Computed values

Task: estimate the transition-state theory on ωB97M-V//r2SCAN+rVV10 result for H2O adsorbed on a full inhibitor layer of bis(dimethylamino)dimethylsilane (bound by SiMe2(NMe2)2 + H* → SiC4H12N* + C2H7N; 0.7 per nm²) on methylated amorphous SiO₂ with 2.8 Si-CH₃/nm² and 1.4 OH/nm² (model of SiOCH) (1.45 nm² periodic slab model) (remark: r2SCAN+rVV10 missed its lab check on layers' densities and losses; one patch of a glass that a learned potential made; the slab may have a lower form).
Answer: Arrhenius activation energy of molecular desorption (250 °C) 0.20 eV, log10 of the rate constant of molecular desorption in s⁻¹ (150 °C) 12.1, log10 of the rate constant of molecular desorption in s⁻¹ (250 °C) 12.6, log10 of the rate constant of molecular desorption in s⁻¹ (350 °C) 12.9 and log10 of the rate constant of molecular desorption in s⁻¹ (450 °C) 13.1

Task: estimate the transition-state theory on optB88-vdW//r2SCAN+rVV10 result for tetrakis(dimethylamido)hafnium adsorbed on a full inhibitor layer of butanoic acid (bound by nPrCOOH + NH2* → C4H7O2* + NH3; 4.3 per nm²), less one molecule per cell, on amorphous Si₃N₄ with 4.3 NH₂ and 4.3 NH per 100 Å² of surface (1.16 nm² periodic slab model) (remark: not checked against measurements; one patch of a glass that a learned potential made; the slab has a lower form; with estimated vibrations).
Answer: Arrhenius activation energy of molecular desorption (250 °C) 0.86 eV, log10 of the rate constant of molecular desorption in s⁻¹ (150 °C) 8.8, log10 of the rate constant of molecular desorption in s⁻¹ (250 °C) 10.8 and log10 of the rate constant of molecular desorption in s⁻¹ (350 °C) 12.1

Q: What does transition-state theory on r2SCAN+rVV10 give for tetrakis(ethylmethylamido)hafnium adsorbed on a full inhibitor layer of aniline (bound by aniline → C6H6N* + ½ H2; 2.0 per nm²), less one molecule per cell, on clean W(110) surface (1.48 nm² periodic slab model) (remark: not checked against measurements; with estimated vibrations)?
A: The Arrhenius activation energy of molecular desorption (250 °C) is 2.19 eV, the log10 of the prefactor of molecular desorption in s⁻¹ (250 °C) is 24.1, the log10 of the rate constant of molecular desorption in s⁻¹ (150 °C) is -1.9, the log10 of the rate constant of molecular desorption in s⁻¹ (250 °C) is 3.1 and the log10 of the rate constant of molecular desorption in s⁻¹ (350 °C) is 6.4.

Q: What does transition-state theory on optB88-vdW//r2SCAN+rVV10 give for H2O adsorbed on a full inhibitor layer of methoxytrimethylsilane (bound by SiMe3(OMe) + H* → SiC3H9* + CH4O; 2.5 per nm²) on amorphous HfO2 with 6.7 OH per nm² (1.19 nm² cell) (remark: r2SCAN+rVV10 missed its lab check on layers' densities and losses; one patch of a glass that a learned potential made)?
A: The Arrhenius activation energy of molecular desorption (250 °C) is 0.84 eV, the log10 of the rate constant of molecular desorption in s⁻¹ (150 °C) is 6.5, the log10 of the rate constant of molecular desorption in s⁻¹ (250 °C) is 8.4, the log10 of the rate constant of molecular desorption in s⁻¹ (350 °C) is 9.7 and the log10 of the rate constant of molecular desorption in s⁻¹ (450 °C) is 10.6.

Task: estimate the transition-state theory on r2SCAN+rVV10 result for (diethylamino)trimethylsilane adsorbed on bare Ru(0001) (1.01 nm² cell).
Answer: Arrhenius activation energy of molecular desorption (250 °C) 1.34 eV, log10 of the prefactor of molecular desorption in s⁻¹ (250 °C) 19.0, log10 of the rate constant of molecular desorption in s⁻¹ (150 °C) 3.0, log10 of the rate constant of molecular desorption in s⁻¹ (250 °C) 6.1, log10 of the rate constant of molecular desorption in s⁻¹ (350 °C) 8.1 and log10 of the rate constant of molecular desorption in s⁻¹ (450 °C) 9.6